First-principles data

Cd2Mg3Hg5S8TeSe (Pm)
functional: MACE-MPA-0 (machine-learned potential)
G_VRH: 14.87 GPa
Hill Young's modulus EH: 40.21 GPa
highest zone-center phonon frequency of the computed cell: 318.2 cm-1
ΔH_mix relative to Cd2Hg8S8TeSe (Pm) and Cd2Mg8S8TeSe (Pm): 10.87 meV/atom

Ge4HfSn2SiO16 (P1)
functional: MACE-MPA-0 (machine-learned potential)
G_VRH: 18.05 GPa
Hill Young's modulus EH: 39.33 GPa
highest zone-center phonon frequency of the computed cell: 987.7 cm-1

L12 PdPt3
functional: GGA-PBE
G_VRH: 62.26 GPa
Hill Young's modulus EH: 171.0 GPa
Poisson's ratio (Voigt–Reuss–Hill average): 0.374
longitudinal acoustic velocity (polycrystalline average): 4.085 km s⁻¹
isotropic aggregate VS: 1.835 km s⁻¹
Debye temperature (elastic): 247.0 K

Ga6P5As (C2)
functional: MACE-MPA-0 (machine-learned potential)
G_VRH: 42.37 GPa
Hill Young's modulus EH: 108.0 GPa